Simulation summary

r2SCAN predicts that the Cl(C)–F(i) center in 4H-SiC (h configuration on the C sublattice, M(q = +1) = 1 μ_B, M(q = 0) = 0 μ_B) (remark: depends on the cell's size; such values missed their lab check) has an emission FWHM at 0 K for hole capture in charge state 0 of 0.41 eV.